ordered In0.125Al0.875N (space group Cm), Mo interstitial, alloy with an ordered atomic arrangement; DD-RSH-CAM (remark: a lower state may be missing; this method missed its lab check on levels); emission width at 300 K (electron capture at charge +3): 0.59 eV
N occupying the oxygen site in amorphous 1:2:1 In-Ga-Zn oxide, O site originally coordinated by three Ga at 1.88, 1.93 and 1.98 Å, Fermi level at the CBM, relative to ½N2 and ½O2; HSE06 (relaxed in HSE06) (remark: a learned potential made the glass; not checked against measurements, and a related check on crystals missed; one site in one model; includes a lasting rearrangement of the glass); formation energy (charge -1): 3.42 eV
W(CH3C(CH2)(CH3)N)* → W* + CH3C(CH2)(CH3)N* on W(110); optB88-vdW//rev-vdW-DF2 (remark: the same calculation in rev-vdW-DF2 missed its lab check; the saddle is mainly another motion than the bond's breaking); activation barrier from the adsorbed reactant: 0.16 eV
α-quartz silicon dioxide, P replacing Si next to a H interstitial, charge 0, C1 symmetry, local vibrational mode: the 3rd highest of 6, a bend or wag of H across its bond to P; RPBE at r²SCAN's lattice (remark: may lie within the host's longitudinal optical band); harmonic wavenumber: 1201 cm-1
low-density amorphous structure of InGaZnO4 at 5.53 grams per cubic centimetre, O atom (neighbours Ga at 1.86 Å (which has 4 O), In at 2.07 Å (4 O), In at 2.23 Å (6 O); 2.83 Å from the defect) at an O vacancy (charge +1; the missing O was bonded to 1 In, 1 Ga and 2 Zn; nearest metals Ga at 1.8 Å, Zn at 2.0 Å, In at 2.3 Å, Zn at 2.6 Å and Ga at 3.5 Å); HSE06 on r²SCAN geometries (remark: a learned potential made the glass; this form is never the stable one in HSE06); net s spin on the atom (in its PAW sphere): 0.008 electrons; net p spin on the atom (in its PAW sphere): 0.057 electrons
CH3CH2CH2C* dissociation to CH3CH2CHC* + H* at the (111) surface of rhodium; rev-vdW-DF2 (remark: not checked against measurements); reaction energy (each species adsorbed separately): 0.04 eV
gas-phase dissociative electron attachment e⁻ + SiCl2(OiPr) → SiCl2⁻ + OiPr; PBE0-D3(BJ)//ωB97X-D3(BJ) (remark: not checked against measurements); thermochemical threshold energy at 0 K: 1.81 eV
the reaction CH3CHCHC* → CH2CHCHC* + H* on Al-terminated RuAl(100); RPBE//rev-vdW-DF2 (remark: the barrier may be too low, as DFT didn't follow the whole path); activation barrier from the adsorbed reactant: 1.34 eV